DFT results

## rhombohedral ordered Hg₀.₅Zn₀.₅Se₀.₅Te₀.₅ [R3m, #160]
GGA-PBE results
cell parameter a: 4.405 Å
lattice constant c: 21.46 Å
crystal density: 6.529 g/cm^3
average nearest-neighbor distance: 2.588 Å

## orthorhombic Sn₅Rh₂FeDy₂ [Cmc2₁, #36]
GGA-PBE results
cell parameter a: 4.391 Å
b-axis lattice constant: 26.48 Å
lattice constant c: 7.300 Å

## orthorhombic TiTaHfO₆ [Imm2, #44]
r²SCAN results
cell parameter a: 3.519 Å
b-axis lattice constant: 4.960 Å
lattice constant c: 10.47 Å
crystal density: 9.147 g/cm^3
average nearest-neighbor distance: 2.109 Å

## orthorhombic Ni₄Sc₅Ge₂Si₄ [Immm, #71]
GGA-PBE results
cell parameter a: 3.919 Å
b-axis lattice constant: 9.151 Å
lattice constant c: 13.16 Å

## cubic Cu₂O [Pn3̄m, #224], 9 GPa
GGA-PBEsol results
cell parameter a: 4.148 Å
crystal density: 6.659 g/cm^3
average nearest-neighbor distance: 1.796 Å
d_min(Cu–first shell): 1.796 Å
longest Cu–neighbour distance in the first coordination sphere: 1.796 Å
relative change in volume ΔV/V0: -5.840 %
observed: Cu2O (Pn-3m) at ambient pressure: density = 6 g/cm³ (293 to 298 K); Cu2O (cuprite, Pn-3m) at ambient pressure: a = 4.27 Å (299 K)

## cubic NiV₂ [Fm3̄m, #225]
GGA-PBE results
cell parameter a: 5.586 Å
crystal density: 6.118 g/cm^3
average nearest-neighbor distance: 2.419 Å
d_min(V–first shell): 2.419 Å
longest V–neighbour distance in the first coordination sphere: 2.419 Å

## CdAl3 [P-6m2]
GGA-PBEsol results
cell parameter a: 2.923 Å
lattice constant c: 9.524 Å
crystal density: 4.556 g/cm^3
average nearest-neighbor distance: 2.846 Å

## tetragonal Ca₂SbTaO₆ [I4/m, #87]
GGA-PBE results
cell parameter a: 5.780 Å
lattice constant c: 8.361 Å
crystal density: 5.692 g/cm^3
average nearest-neighbor distance: 2.117 Å

## Pd2Ni2SiGe3 [Pm]
GGA-PBEsol results
cell parameter a: 5.477 Å
b-axis lattice constant: 3.458 Å
lattice constant c: 5.981 Å
crystal density: 8.447 g/cm^3
average nearest-neighbor distance: 2.374 Å
lattice angle β of the conventional cell: 90.21 deg

## orthorhombic Zn₂SnCdO₄ [Imm2, #44], 5 GPa
PBE+D3(BJ) results
cell parameter a: 5.598 Å
b-axis lattice constant: 5.629 Å
lattice constant c: 7.022 Å
crystal density: 6.392 g/cm^3
average nearest-neighbor distance: 2.067 Å
d_min(O–first shell): 2.014 Å

## orthorhombic ordered Ta₀.₂₅Nb₀.₇₅O₂ [Cmmm, #65], ε_[001] = -0.5%, uniaxial
GGA-PBEsol results
cell parameter a: 6.970 Å
b-axis lattice constant: 6.977 Å
lattice constant c: 5.744 Å
crystal density: 6.986 g/cm^3
average nearest-neighbor distance: 2.011 Å
d_min(Nb–first shell): 2.005 Å

## monoclinic Al₄CuPtIr₂ [Pm, #6], ε_[100] = +2%, uniaxial
GGA-PBE results
cell parameter a: 5.486 Å
b-axis lattice constant: 2.909 Å
lattice constant c: 7.613 Å
crystal density: 10.79 g/cm^3
average nearest-neighbor distance: 2.576 Å
d_min(Cu–first shell): 2.616 Å